Computed values

Compound & Symmetry & Case & Functional & Remark & Result \\
\hline
hydroxylated α-cristobalite SiO$_{2}$(101) with 4.9 single silanols per nm² & - & reaction O-WCl4* + H2O + H2O → O-WCl3(OH)* + HCl + H2O (co-reactant's ligand exchange; following O-H* + WCl5 → O-WCl4* + HCl; the grafted W is bonded to one O and one OH of the surface), slab model with a 1.63 nm² lateral cell & rev-vdW-DF2//r²SCAN+rVV10 & not checked against measurements & co-adsorption energy of both molecules before reaction, negative if bound -1.96 eV; energy of the separated products relative to the separated reactants 0.12 eV; best-site reaction energy including product desorption, from separated reactants to separated products (best of the sites found) -0.09 eV; E$_{rxn}$ with the gaseous product still adsorbed, relative to the separated reactants -0.70 eV; combined desorption energy of both gas-phase products 0.81 eV \\
ionization equilibrium [Ca(NO$_{3}$)(H$_{2}$O)$_{6}$]⁺ ⇌ H⁺ + [Ca(NO$_{3}$)(OH)(H$_{2}$O)$_{5}$] in aqueous media & - & ligand, in any protonation state: nitrate & ωB97M-V/C-PCM//B3LYP-D4 with no outer waters and a literature proton hydration energy & the same calculation in ωB97M-V/SMD missed its lab check & acidity constant pK_a at 25 °C 15.3 \\
adsorbate-free m-WO$_{3}$(001) & - & etch step SF6(g) → F (on 1 W) + SF5 (on 1 O) (SF6 breaking its S-F bond), periodic surface cell, 1.08 nm² in area & rev-vdW-DF2//r²SCAN+rVV10 & not checked against measurements; a lower path may exist & E(TS) − E(adsorbed state) 2.49 eV; energy of the TS referenced to the separated reactants 2.19 eV; barrier height for the reverse reaction 2.34 eV; overall barrier (largest rise from any state to a later one) 2.49 eV \\
cuprite Cu$_{2}$O & - & H-Zn pair (H$_{\mathrm{i}}$–Zn$_{\mathrm{Cu}}$), lowest-energy structure taken separately for each charge & HSE06 hybrid DFT & the supercell may bias an open shell's anisotropy; not checked against measurements & ε(+1/0) − E$_{VBM}$ at ΔV/V = -1.5% (hydrostatic) 0.571 eV; ε(+1/0) − E$_{VBM}$ at ΔV/V = +1.5% (hydrostatic) 0.570 eV; (+1/0) transition level above the valence band maximum under -2% biaxial (001) in-plane strain, for the lowest-energy orientation 0.499 eV; (+1/0) transition level above the valence band maximum under +2% biaxial (001) in-plane strain, for the lowest-energy orientation 0.468 eV; CTL (+1/0) from the valence band edge at -1% strain, [110] uniaxial loading, most favourable orientation 0.553 eV; CTL (+1/0) from the valence band edge at +1% strain, [110] uniaxial loading, most favourable orientation 0.556 eV \\
amorphous In-Ga oxide (In:Ga = 2:1) & - & Ga atom (neighbours O at 1.94, 1.95, 1.98, 1.98 and 1.99 Å; H at 1.83 Å; nearest metal In at 2.86 Å; 1.83 Å from the defect) at an O vacancy holding one H (charge +1; as H on metal; the missing O was bonded to 2 In and 1 Ga; nearest metals In at 1.9 Å, Ga at 2.0 Å, In at 2.5 Å, In at 3.4 Å and In at 3.4 Å) & LAK on r²SCAN geometries & such values missed their lab check; a learned potential made the glass & ⁷¹Ga quadrupolar coupling constant C_Q -7.0 MHz; EFG asymmetry parameter η 0.60 \\
reaction [TiO(OH)$_{4}$]²⁻ + C$_{6}$H$_{5}$NO$_{2}$ ⇌ [TiO(C$_{6}$H$_{4}$NO$_{2}$)(OH)$_{3}$]²⁻ + H$_{2}$O in aqueous solution & - & ligand, in any protonation state: picolinate & LC-ωPBE-D3(BJ)/SMD//B3LYP-D4 with no outer waters & not checked against measurements, and ωB97M-V/SMD's mean absolute error on binding constants is 9.3 log units & common logarithm of the reaction equilibrium constant at 25 °C 8.7 \\
O vacancy with added SH near the interface of amorphous SiO$_{2}$ on amorphous InGaZnO$_{4}$ & - & 0.8 Å from interface 1 on the amorphous InGaZnO$_{4}$ side & TASK & one site in one model; a metastable level in HSE06; the passivant doesn't stay bonded at the defect; includes a wider rearrangement of the stack; an unsure charge correction; the same calculation in HSE06 missed its lab check & E(+3/+2) − E$_{V}$, with E$_{V}$ of amorphous InGaZnO$_{4}$ 1.21 eV \\
Al atom inserted into amorphous Y$_{2}$Si$_{2}$O$_{7}$ & - & charge: +3, configurational average over supercells & r²SCAN+rVV10 on r²SCAN geometries & not checked against measurements; a learned potential made the glass; a lower path may be missing & E$_{m}$ for migration 10 Å away from the lowest-energy site 3.40 eV \\
hydroxylated m-HfO$_{2}$(001) at a bridging OH coverage of 7.6 nm⁻² & - & O atom (in C5HF6O2; bonded to C, and to Hf of the surface) of reacted hexafluoroacetylacetone (enol) (split into C5HF6O2 (on Hf) and H (on O)), surface concentration Γ = 0.95 nm⁻² & HSE06 ΔSCF on r²SCAN+rVV10 geometries & its lab check passed, but had no case like this; other products may be lower & E$_{B}$(O 1s) (adsorbate-free surface E$_{vac}$ = 0, calibrated to one experimental line) 536.97 eV; ΔE$_{B}$(O 1s) relative to the substrate line 1.66 eV \\
a bilayer of ZrSSe (S-Zr-Se from the bottom) on GaSe in AbbA AcB stacking & - & sites lettered from the bottom, anions in capitals, strained to a common lattice & rev-vdW-DF2 & not checked against measurements & change in electrostatic potential from the bottom vacuum to the top vacuum -203.3 mV \\
atomic C adsorbed on Al/Cu-terminated η2-CuAl(001) (axes b < c < a) & - & - & rev-vdW-DF2 & this method missed its lab check & formation energy referenced to gas-phase CH$_{4}$ and H$_{2}$ 2.40 eV \\
Ti adatom on a freestanding TiS$_{3}$ monolayer & - & - & rev-vdW-DF2 & depends on the cell's size; a carrier spreads over the cell; the same atoms are lower as another defect; not checked against measurements & binding energy of the free neutral atom to the sheet (positive if bound) 6.30 eV \\
unpassivated In$_{0.5}$Ga$_{0.5}$As(110) surface & - & etch step *Ga + *AsH2 + HBr(g) → *Ga-Br + AsH3(g) (HBr turning AsH2 into AsH3, with its Br going to Ga; once the site has reacted with 2 HBr), simulation box with 1.46 nm² in-plane area & HSE06-D3(BJ)//r²SCAN+rVV10 & not checked against measurements; a better way to the gas may need less; a higher saddle may lie on the way; a lower path may exist; includes a rearrangement after desorption; the alloy is an ordered stand-in & effective barrier (largest energy rise from an earlier to a later state along the pathway, including desorption) 1.01 eV \\
hexagonal La$_{2}$O$_{3}$ & P$\bar{3}$m1 & vacancy-Hf pair (V$_{\mathrm{La}}$–Hf$_{\mathrm{La}}$), charge -3, spin 1/2, about C1 symmetry, nucleus: La with 7 O at 2.32 to 2.76 Å, 3.86 Å from the atom with the most spin & HSE06 hybrid DFT & not fully relaxed; probably depends on the cell's size; the isotropic part lacks core polarization & smallest-magnitude principal value of the HFC tensor A(¹³⁹La) 20.5 MHz; intermediate-magnitude principal value of the ¹³⁹La hyperfine tensor 21.3 MHz; largest-magnitude principal value of the ¹³⁹La hyperfine tensor 21.9 MHz \\
first TS of the aqueous Si(OH)F$_{2}$-OSiH$_{3}$ + H$_{3}$PO$_{4}$ reaction (Si-O bond breaking, cluster model of SiO$_{2}$) & - & 4 further explicit waters, etchant at 1 mol/L, associative path; at this point: Si-O forms & B3LYP-D4/C-PCM & - & length of the Si–O bond to the leaving group 1.606 Å; imaginary frequency (absolute value) 142 cm-1; interatomic distance r(Si-O) for the developing bond 2.277 Å; bond angle between the attacking and departing groups 84 deg \\
h-BN-like Zn$_{0.67}$Mg$_{0.33}$O with 4.17% Sn and 4.17% compensating vacancies on the cation sublattice, constrained to be planar & - & fully relaxed Zn$_{28}$Mg$_{16}$Sn$_{2}$O$_{48}$ supercell, one special quasi-random structure & r²SCAN+rVV10 & - & CN_eff(Zn) 4.5; average bond length of Zn 2.031 Å; CN_eff(Mg) 4.6; average bond length of Mg 2.023 Å; CN_eff(Sn) 4.8; average bond length of Sn 2.012 Å \\